{"formula": "initially bare α-quartz SiO2(0001), closed by siloxane bridges, after adsorbing 2.8 HF per nm²", "case": "reaction HF(g) → HF(surface, split or whole), 1.44 nm² cell", "xc": "rev-vdW-DF2//r²SCAN+rVV10", "remark": "not checked against measurements; a rebuilt layer, which a real surface needn't reach", "mean energy of reaction for building up this coverage from zero [eV]": -1.22, "incremental reaction energy, averaged from 1.4 per nm² up to this coverage [eV]": -1.12}
{"formula": "Cl-substituted rutile TiO2(110) (initially bare, 2.6 O/nm² replaced, 2 Cl per O)", "case": "reaction O(surface) + 2 HCl(g) → 2 Cl(surface) + H2O(g), lateral cell area of 1.15 nm²", "xc": "HSE06//r²SCAN+rVV10", "remark": "not checked against measurements; a rebuilt layer, which a real surface needn't reach; sensitive to the slab's thickness", "mean energy of reaction for building up this coverage from zero [eV]": -0.74, "incremental reaction energy, averaged from 1.7 per nm² up to this coverage [eV]": -0.32}
{"formula": "(0001) face of β-Si3N4 (6.0 NH2 + 6.0 NH per nm²) after adsorption of 5.3 HCl per nm²", "case": "reaction HCl(g) → HCl(surface, split or whole), lateral cell area of 1.50 nm²", "xc": "RPBE//r²SCAN+rVV10", "remark": "not checked against measurements", "mean energy of reaction for building up this coverage from zero [eV]": -0.69, "incremental reaction energy, averaged from 4.0 per nm² up to this coverage [eV]": -0.94}
{"formula": "N-covered Cu(111) at a coverage of 9.1 N atoms/nm², starting from the clean surface", "case": "reaction NH3(g) → N(surface) + 3/2 H2(g), lateral cell area of 0.66 nm²", "xc": "RPBE//r²SCAN+rVV10", "remark": "r2SCAN+rVV10 missed its lab check; a rebuilt layer, which a real surface needn't reach", "mean energy of reaction for building up this coverage from zero [eV]": 2.14}
{"formula": "HfO2(-111) in the monoclinic phase, hydroxylated, with 2.3 atop and 2.3 bridge-site OH per nm² and 4.6 OH per nm² exchanged for Br", "case": "reaction OH(surface) + 1/2 Br2(g) → Br(surface) + 1/2 O2(g) + 1/2 H2(g), lateral cell area of 1.31 nm²", "xc": "r²SCAN+rVV10", "remark": "not checked against measurements", "mean energy of reaction for building up this coverage from zero [eV]": 1.65}
{"formula": "initially bare AlN(10-10), after adsorbing 2.2 F per nm²", "case": "reaction 1/2 F2(g) → F(surface), 0.93 nm² cell", "xc": "r²SCAN+rVV10", "remark": "not checked against measurements", "mean energy of reaction for building up this coverage from zero [eV]": -4.07}
{"formula": "S-covered Al(111) at a coverage of 7.3 S atoms/nm², starting from the clean surface", "case": "reaction H2S(g) → S(surface) + H2(g), lateral cell area of 0.83 nm²", "xc": "r²SCAN+rVV10", "remark": "this method missed its lab check; a rebuilt layer, which a real surface needn't reach", "mean energy of reaction for building up this coverage from zero [eV]": -1.76}
{"formula": "H-passivated Si(110) (one H per top Si atom) in which 2.4 H/nm² have been swapped for Cl", "case": "reaction H(surface) + 1/2 Cl2(g) → Cl(surface) + 1/2 H2(g), lateral cell area of 1.25 nm²", "xc": "rev-vdW-DF2//r²SCAN+rVV10", "remark": "r2SCAN+rVV10 missed its lab check on metals", "mean energy of reaction for building up this coverage from zero [eV]": -1.69}
{"formula": "initially bare Ru(10-10), after adsorbing 26.2 O per nm²", "case": "reaction 1/2 O2(g) → O(surface), 0.92 nm² cell", "xc": "RPBE//r²SCAN+rVV10", "remark": "r2SCAN+rVV10 missed its lab check; a rebuilt layer, which a real surface needn't reach; r2SCAN+rVV10's magnetism here may be an artefact", "mean energy of reaction for building up this coverage from zero [eV]": -1.26, "incremental reaction energy, averaged from 17.4 per nm² up to this coverage [eV]": -0.61}
{"formula": "hydroxylated α-Al2O3(0001) with 15.3 × 10¹⁴ bridging OH cm⁻², after replacing 10.2 × 10¹⁴ OH cm⁻² by Cl", "case": "reaction OH(surface) + HCl(g) → Cl(surface) + H2O(g), lateral cell area of 1.37 nm²", "xc": "r²SCAN+rVV10", "remark": "not checked against measurements; a rebuilt layer, which a real surface needn't reach", "mean energy of reaction for building up this coverage from zero [eV]": 0.45, "incremental reaction energy, averaged from 5.1 per nm² up to this coverage [eV]": 0.53}
{"formula": "initially bare RuAl(110), after adsorbing 4.0 F per nm²", "case": "reaction HF(g) → F(surface) + 1/2 H2(g), 1.00 nm² cell", "xc": "r²SCAN+rVV10", "remark": "this method missed its lab check; a rebuilt layer, which a real surface needn't reach; r2SCAN+rVV10's magnetism here may be an artefact", "mean energy of reaction for building up this coverage from zero [eV]": -1.17}
{"formula": "F-covered Ir(111) at a coverage of 7.9 F atoms/nm², starting from the clean surface", "case": "reaction HF(g) → F(surface) + 1/2 H2(g), lateral cell area of 0.76 nm²", "xc": "r²SCAN+rVV10", "remark": "this method missed its lab check", "mean energy of reaction for building up this coverage from zero [eV]": 0.19}